DFT results

When CsLaCdN2(100) [Cmc21] (film thickness 3.7 Å) is calculated with PET-MAD-S 1.6 (machine-learned potential), the specific surface energy is 0.5 J/m^2.
We ran PET-OMat-S (machine-learned potential) on the (100) surface of HfZrSi2 [P21/c] (12.2 Å film) and found that its specific surface energy is 1.9 J/m^2.
When Pb4SSeTe2(010) [C2/m] (film thickness 4.4 Å) is calculated with PET-OMAD-S (machine-learned potential), the specific surface energy is 0.3 J/m^2.
When Sn (I41/amd) is measured, the mean surface energy is 0.68 J/m² (at the melting point). When β-Sn(110) [I41/amd] (film thickness 4.2 Å) is calculated with LDA, the specific surface energy is 0.6 J/m^2.
Experiment gives Ta (Im-3m) a mean surface energy of 2.5 J/m² (at the melting point). When bcc Ta(001) (film thickness 16.6 Å) is calculated with PBEsol (remark: doubtful: it includes the strain energy of another functional's geometry), the specific surface energy is 2.8 J/m^2.
When In5P3As2(100) [I-4m2] (film thickness 8.4 Å) is calculated with PBE+D3(BJ) (remark: doubtful: it includes the strain energy of another functional's geometry), the specific surface energy is 0.7 J/m^2.
We ran PBE on GaInAsSb(11-20) [P3m1] (film thickness 8.7 Å) and found that its specific surface energy is 0.4 J/m^2.
We ran PBE on Ni3Ga4(110) [C2/m] (film thickness 10.9 Å) and found that its specific surface energy is 1.1 J/m^2.
When SnSi2CGe2(010) [Imm2] (film thickness 5.8 Å) is calculated with vdW-DF-cx (remark: doubtful: it includes the strain energy of another functional's geometry), the specific surface energy is 1.1 J/m^2.
When PtCoO2(11-20) [R-3m] (film thickness 4.2 Å) is calculated with PET-OMAD-S (machine-learned potential), the specific surface energy is 1.9 J/m^2.
When the (100) surface of CsCNS [Pnma] (4.0 Å film) is calculated with revTPSS (remark: doubtful: it includes the strain energy of another functional's geometry), the specific surface energy is 0.1 J/m^2.
We ran PBE on the (100) surface of TaNbSe8 [P422] (18.0 Å film) and found that its specific surface energy is 0.0 J/m^2.
We ran r²SCAN on the (11-20) surface of Al5P2As3 [R3m] (4.0 Å film) and found that its specific surface energy is 0.7 J/m^2.
When Pb5S3Se2(11-20) [R-3m] (film thickness 4.2 Å) is calculated with PET-OMAD-S (machine-learned potential), the specific surface energy is 0.3 J/m^2.
We ran PW91 on In2AlP2As(11-20) [P3m1] (film thickness 6.2 Å) (remark: doubtful: it includes the strain energy of another functional's geometry) and found that its specific surface energy is 0.7 J/m^2.
We ran PBE on FeGa3(001) [P42/mnm] (film thickness 6.6 Å) (remark: doubtful) and found that its specific surface energy is 1.7 J/m^2.